We ran r2SCAN on CsRbCd2P2 in No. 99 (+1.6% biaxial strain in the (001) plane, other dimensions held) (remark: without LO-TO splitting) and found that its highest Γ-point phonon frequency is 234 cm-1.

We ran HSE06 on Hf2N2Se in No. 194 (+0.75% biaxial strain in the (0001) plane) and found that its lattice parameter a is 3.642 angstrom, its cell length c is 13.11 angstrom, its mass per unit volume is 10.24 g cm⁻³, its avg. NN distance r_NN is 2.294 angstrom, its shortest N–X distance (X in the first shell) is 2.143 angstrom and its longest N–neighbour distance in the first coordination sphere is 2.148 angstrom.